First-principles data

Task: estimate the DFT-r2SCAN result for the La-Cu-Ag-Al compound La2Cu4AgAl3 [P-4m2].
Answer: small-sphere absorption in water over the 400–700 nm range 25 μm²/μm³ and small-sphere absorption in water over the 700–1350 nm range 5.1 μm²/μm³

Q: What does DFT-r2SCAN give for ScZr2Ga [P4/mmm]?
A: The small-sphere absorption in water over the 400–700 nm range is 17 μm²/μm³ and the small-sphere absorption in water over the 700–1350 nm range is 4.0 μm²/μm³.

Q: What does DFT-r2SCAN give for Ba2LaTeO6 [I4/m]?
A: The small-sphere absorption in water over the 400–700 nm range is 1.1 μm²/μm³ and the small-sphere absorption in water over the 700–1350 nm range is 0.83 μm²/μm³.

Q: What does r²SCAN+rVV10 give for La3PtTe2 (lanthanum platinum telluride) [I4/mmm]?
A: The small-sphere absorption in water over the 400–700 nm range is 7.6 μm²/μm³ and the small-sphere absorption in water over the 700–1350 nm range is 14 μm²/μm³.

Task: estimate the r²SCAN+rVV10 result for BaCuSb [P63/mmc].
Answer: small-sphere absorption in water over the 400–700 nm range 15 μm²/μm³ and small-sphere absorption in water over the 700–1350 nm range 0.96 μm²/μm³

Task: estimate the DFT-r2SCAN result for the Ag-Zn-In compound Ag5Zn2In2 [P-1].
Answer: small-sphere absorption in water over the 400–700 nm range 11 μm²/μm³ and small-sphere absorption in water over the 700–1350 nm range 2.1 μm²/μm³

Task: estimate the DFT-r2SCAN result for the Y-Rh-Ga compound Y2RhGa [P2_1/m].
Answer: small-sphere absorption in water over the 400–700 nm range 21 μm²/μm³ and small-sphere absorption in water over the 700–1350 nm range 6.2 μm²/μm³

Q: What does DFT-r2SCAN give for the Co-Ir compound Co2Ir [Immm]?
A: The small-sphere absorption in water over the 400–700 nm range is 12 μm²/μm³ and the small-sphere absorption in water over the 700–1350 nm range is 3.6 μm²/μm³.

Task: estimate the DFT-r2SCAN result for the Ca-La-Y-Ru compound CaLaY2Ru [P4/mmm].
Answer: small-sphere absorption in water over the 400–700 nm range 18 μm²/μm³ and small-sphere absorption in water over the 700–1350 nm range 6.3 μm²/μm³

Q: What does r²SCAN+rVV10 give for Ba2TiSe3S [Immm]?
A: The small-sphere absorption in water over the 400–700 nm range is 21 μm²/μm³ and the small-sphere absorption in water over the 700–1350 nm range is 3.0 μm²/μm³.

Q: What does DFT-r2SCAN give for the Mg-Hf-Co-Pt compound MgHfCoPt [F-43m]?
A: The small-sphere absorption in water over the 400–700 nm range is 15 μm²/μm³ and the small-sphere absorption in water over the 700–1350 nm range is 6.5 μm²/μm³.

Task: estimate the DFT-r2SCAN result for the Sc-Hf-Ru compound ScHf2Ru3 [P4/mmm].
Answer: small-sphere absorption in water over the 400–700 nm range 11 μm²/μm³ and small-sphere absorption in water over the 700–1350 nm range 6.2 μm²/μm³

Task: estimate the DFT-r2SCAN result for Ho7Au2Te2 (holmium gold telluride) [C2/m].
Answer: small-sphere absorption in water over the 400–700 nm range 24 μm²/μm³ and small-sphere absorption in water over the 700–1350 nm range 6.4 μm²/μm³

Task: estimate the DFT-r2SCAN result for Sr3Al2Ge2 (strontium aluminum germanide) [Immm].
Answer: small-sphere absorption in water over the 400–700 nm range 12 μm²/μm³ and small-sphere absorption in water over the 700–1350 nm range 3.8 μm²/μm³

Q: What does DFT-r2SCAN give for Mg2TiZn6 [P6/mmm]?
A: The small-sphere absorption in water over the 400–700 nm range is 11 μm²/μm³ and the small-sphere absorption in water over the 700–1350 nm range is 3.3 μm²/μm³.

Q: What does DFT-r2SCAN give for the Sr-Ca-Ag-Sn compound SrCaAgSn [F-43m]?
A: The small-sphere absorption in water over the 400–700 nm range is 20 μm²/μm³ and the small-sphere absorption in water over the 700–1350 nm range is 7.4 μm²/μm³.

Q: What does DFT-r2SCAN give for the Sr-Mg-Al compound Sr3Mg2Al9 [Immm]?
A: The small-sphere absorption in water over the 400–700 nm range is 11 μm²/μm³ and the small-sphere absorption in water over the 700–1350 nm range is 4.6 μm²/μm³.

Q: What does DFT-r2SCAN give for the Zn-In-Ga compound ZnIn2Ga3 [Cm]?
A: The small-sphere absorption in water over the 400–700 nm range is 4.1 μm²/μm³ and the small-sphere absorption in water over the 700–1350 nm range is 1.3 μm²/μm³.

Q: What does DFT-r2SCAN give for Sc2Rh5InSi2 [P4/mbm]?
A: The small-sphere absorption in water over the 400–700 nm range is 16 μm²/μm³ and the small-sphere absorption in water over the 700–1350 nm range is 4.4 μm²/μm³.

Q: What does r²SCAN+rVV10 give for PdBiSb (palladium bismuth antimonide) [F-43m]?
A: The small-sphere absorption in water over the 400–700 nm range is 14 μm²/μm³ and the small-sphere absorption in water over the 700–1350 nm range is 3.0 μm²/μm³.

Task: estimate the DFT-r2SCAN result for Ti2GeN [P6_3/mmc].
Answer: small-sphere absorption in water over the 400–700 nm range 16 μm²/μm³ and small-sphere absorption in water over the 700–1350 nm range 5.8 μm²/μm³

Q: What does DFT-r2SCAN give for Zr2Te (zirconium telluride) [C2/m]?
A: The small-sphere absorption in water over the 400–700 nm range is 13 μm²/μm³ and the small-sphere absorption in water over the 700–1350 nm range is 4.4 μm²/μm³.

Task: estimate the DFT-r2SCAN result for Mg6PdGa2 [P-62m].
Answer: small-sphere absorption in water over the 400–700 nm range 9.8 μm²/μm³ and small-sphere absorption in water over the 700–1350 nm range 2.7 μm²/μm³

Q: What does DFT-r2SCAN give for the Ca-Rh-Zn compound CaRh2Zn2 [P4/mbm]?
A: The small-sphere absorption in water over the 400–700 nm range is 19 μm²/μm³ and the small-sphere absorption in water over the 700–1350 nm range is 6.2 μm²/μm³.

Q: What does DFT-r2SCAN give for the Y-Ta-Ir compound Y2TaIr3 [P6_3/mmc]?
A: The small-sphere absorption in water over the 400–700 nm range is 12 μm²/μm³ and the small-sphere absorption in water over the 700–1350 nm range is 5.5 μm²/μm³.

Q: What does DFT-r2SCAN give for ThSi (thorium silicide) [Pnma]?
A: The small-sphere absorption in water over the 400–700 nm range is 15 μm²/μm³ and the small-sphere absorption in water over the 700–1350 nm range is 4.2 μm²/μm³.

Q: What does DFT-r2SCAN give for ordered Zn3In0.25Ga1.75 [R-3m]?
A: The small-sphere absorption in water over the 400–700 nm range is 3.7 μm²/μm³ and the small-sphere absorption in water over the 700–1350 nm range is 1.0 μm²/μm³.

Q: What does DFT-r2SCAN give for the La-Sn compound La2Sn [I4/mmm]?
A: The small-sphere absorption in water over the 400–700 nm range is 13 μm²/μm³ and the small-sphere absorption in water over the 700–1350 nm range is 4.6 μm²/μm³.

Task: estimate the DFT-r2SCAN result for the Y-Zn-Ga compound YZn6Ga2 [P4/mmm].
Answer: small-sphere absorption in water over the 400–700 nm range 11 μm²/μm³ and small-sphere absorption in water over the 700–1350 nm range 3.0 μm²/μm³

Task: estimate the DFT-r2SCAN result for RhPt2Ge4 (rhodium platinum germanide) [C2/m].
Answer: small-sphere absorption in water over the 400–700 nm range 13 μm²/μm³ and small-sphere absorption in water over the 700–1350 nm range 3.9 μm²/μm³

Task: estimate the DFT-r2SCAN result for Hf4BN2 [Cmcm].
Answer: small-sphere absorption in water over the 400–700 nm range 17 μm²/μm³ and small-sphere absorption in water over the 700–1350 nm range 5.1 μm²/μm³

Task: estimate the r²SCAN+rVV10 result for ScZr4Te8 (scandium zirconium telluride) [R-3m].
Answer: small-sphere absorption in water over the 400–700 nm range 16 μm²/μm³ and small-sphere absorption in water over the 700–1350 nm range 7.2 μm²/μm³